In-Ga-O in the amorphous phase (In:Ga at. ratio 3:1), In atom (neighbours O at 2.05, 2.10, 2.11, 2.11 and 2.22 Å; nearest metal In at 3.16 Å; 4.99 Å from the defect) at an O vacancy (charge +1; the missing O was bonded to 2 In and 2 Ga; nearest metals Ga at 1.8 Å, Ga at 2.2 Å, In at 2.5 Å, In at 2.6 Å and In at 3.6 Å) | LAK on r²SCAN geometries (remark: a learned potential made the glass; it may ionize in a larger cell; this form is never the stable one in HSE06) | site-projected s spin magnetisation (PAW sphere) 0.007 electrons | p component of the local spin magnetization in the PAW sphere 0.003 electrons | spin-up minus spin-down d occupation in the atom's PAW sphere 0.001 electrons